Calculated properties

With r2SCAN meta-GGA, we obtain for AgPd3Ca2Sb4 in P-4m2, No. 115 an occupation n_4d per Pd atom of 9.4, a barycentre of the filled part of the Pd 4d band referenced to the Fermi energy of -3.36 eV, an occupation n_4d per Ag atom of 9.8, a barycentre of the filled part of the Ag 4d band referenced to the Fermi energy of -5.23 eV, an occupation n_5s per Sb atom of 1.7 and a barycentre of the filled part of the Sb 5s band referenced to the Fermi energy of -9.63 eV.
Calculations on La4RhPS2 in P2/m with r²SCAN+rVV10 yield an occupation n_3p per P atom of 3.8, a barycentre of the filled part of the P 3p band referenced to the Fermi energy of -2.50 eV, an occupation n_3p per S atom of 4.6 and a barycentre of the filled part of the S 3p band referenced to the Fermi energy of -4.31 eV.
With r2SCAN meta-GGA, we obtain for Mn5Si in Cmmm, No. 65 an occupation n_3d per Mn atom of 5.7, a barycentre of the filled part of the Mn 3d band referenced to the Fermi energy of -2.87 eV, an occupation n_3p per Si atom of 3.4 and a barycentre of the filled part of the Si 3p band referenced to the Fermi energy of -4.10 eV.
With r²SCAN+rVV10, we obtain for (SBr3)(AsF6) in P21/c an occupation n_4s per As atom of 0.6, a band center ε_4s − E_VBM of occupied As states of -9.79 eV, an occupation n_4p per As atom of 0.9, a band center ε_4p − E_VBM of occupied As states of -6.02 eV, an occupation n_3p per S atom of 3.0 and a band center ε_3p − E_VBM of occupied S states of -4.60 eV.